barium palladium germanide Ba₅Pd₆Ge₆ [Im-3m] | r²SCAN | avg. Bader charge (Ba) 1.23 e | avg. Bader charge (Pd) -0.55 e | avg. Bader charge (Ge) -0.47 e
P2 Pd3 S2 Se6 [P-3m1] | r2SCAN+rVV10 | avg. Bader charge (Pd) 0.22 e | avg. Bader charge (P) 1.13 e | avg. Bader charge (Se) -0.18 e | avg. Bader charge (S) -0.92 e